Cu2 In1 Pd2 Sn1 (space group I4mm, no. 107) / DFT (PBEsol) / density of states within about 0.2 eV of the Fermi level: 0.445 states/eV per atom